Calculated properties

## substrate-free HfO2 film with a thickness of 4 cation layers, cut parallel to the (111) plane of the polar Pca21 crystal, polar axis along c, 4 H2O adsorbed on each surface and 1 H⁺ transferred from the positive to the negative surface per 45 Å² cell
one-shot HSE06 on r2SCAN+rVV10 orbitals and geometries results
remark: not checked against measurements; some molecules are loosely bound and turn easily; sensitive to the arrangement of H; the k-mesh can miss a band edge
depth of the bulk conduction band minimum below the vacuum level of the positive polar face: 0.65 eV

## suspended 6-cation-layer-thick TiO2 membrane cut parallel to the (101) plane of anatase (I41/amd), 2×1 cell with bare faces: 1 Y substituted for Ti, 1 H_i, 39 Å² cell, dopant layer = outermost cation layer
one-shot HSE06 on r2SCAN+rVV10 orbitals and geometries results
remark: not checked against measurements; one-shot gaps come out too wide in this compound; the k-mesh can miss a band edge
E_EA at the dopant-side face: 2.75 eV
electron affinity χ on the far side of the film: 4.25 eV
calculated E_gap (counting any surface states): 4.1 eV

## a free-standing (11-20) film of 8 cation layers cut from hexagonal (P-3m1) La2O3, indexed on a 3.9 × 3.9 × 6.1 Å cell, with 2 HF taken up on each face per 41 Å² cell
HSE06 on r2SCAN+rVV10 geometries results
remark: not checked against measurements; sensitive to the arrangement of H; the k-mesh can miss a band edge
χ (bulk CBM, two-surface average): 0.42 eV

## a free-standing (111) film of 5 cation layers cut from monoclinic (P21/c) Hf0.5Zr0.5O2, Hf and Zr in alternate planes, with 4 HF taken up on each face per 49 Å² cell
one-shot HSE06 on r2SCAN+rVV10 orbitals and geometries results
remark: not checked against measurements; sensitive to the arrangement of H; the k-mesh can miss a band edge
depth of the bulk conduction band minimum below the higher of the two surface vacuum levels: 3.17 eV
depth of the bulk conduction band minimum below vacuum on the lower-vacuum-level side: 3.12 eV